Compound  Case  Functional  Remark  Result
H-terminated Si(100)-(2×1) (initially one H per dimer atom) with 5.1 H atoms per nm² replaced by I  recoil ejection of SiI from the surface, kick along the outward normal to the group SiI as a whole, which has 3 Si-Si bonds to the surface and whose Si lies 2.35 Å below the highest atom, 1.18 nm² cell at 0 K, one trajectory after a recoil of 28.13 eV, the departing fragment being the kicked atoms with any ligands that hung on them, less any that have broken away  r2SCAN molecular dynamics  -  normal kinetic energy of the departing fragment at 8.91 fs 27.20 eV; normal kinetic energy of the departing fragment at 18.1 fs 25.12 eV; normal kinetic energy of the departing fragment at 27.41 fs 22.97 eV; normal kinetic energy of the departing fragment at 36.87 fs 21.74 eV; normal kinetic energy of the departing fragment at 46.49 fs 20.86 eV; normal kinetic energy of the departing fragment at 56.3 fs 20.07 eV
initially bare Al(110), then modified (added Br: 8.9 per nm²)  recoil ejection of Br from the surface, kick along the outward normal to the Br atom, which has 1 Br-Al bond to the surface and is outermost, 0.90 nm² cell at 0 K, one trajectory after a recoil of 2.707 eV, the departing fragment being the kicked atoms with any ligands that hung on them, less any that have broken away  r2SCAN molecular dynamics  -  normal kinetic energy of the departing fragment at 22.74 fs 2.18 eV; normal kinetic energy of the departing fragment at 46.12 fs 1.31 eV; normal kinetic energy of the departing fragment at 81.18 fs 0.58 eV; normal kinetic energy of the departing fragment at 357.78 fs 0.22 eV
reconstructed a-InGaZnO4 surface with OH, further modified with 5.2 HF per nm²  recoil ejection of ZnF from the surface, Zn at z_top − 3.80 Å (z_top = highest atom), ZnF kicked as one unit along the outward normal with its shared ligands, bonded to the surface via 3 Zn-O, 1 Zn-F and 1 F-Zn, A = 1.16 nm², T = 0 K, 10.98 eV recoil, single trajectory, fragment = kicked atoms + ligands that went with them − any that came off  r2SCAN molecular dynamics  may be off, as the trajectory didn't conserve energy well; a learned potential made the glass  normal kinetic energy of the departing fragment at 101.79 fs 2.32 eV; normal kinetic energy of the departing fragment at 124.11 fs 2.00 eV; normal kinetic energy of the departing fragment at 148.11 fs 1.61 eV; normal kinetic energy of the departing fragment at 179.61 fs 0.96 eV; normal kinetic energy of the departing fragment at 212.39 fs 0.79 eV; normal kinetic energy of the departing fragment at 263.39 fs 0.30 eV